Simulation summary

| Crystal | Case | Method | Remark | Stable charge across the gap of In0.5Ga0.5As [e] |
|---|---|---|---|---|
| O vacancy near the Al$_2$O$_3$/As-terminated In$_{0.5}$Ga$_{0.5}$As(001) interface | 4.1 Å into the amorphous Al2O3 from interface 1, the upper As-terminated (001) face of In0.5Ga0.5As against Al2O3, at a site bonded to 3 Al | r²SCAN | one site in one model; shallow levels aren't counted | 0.00 |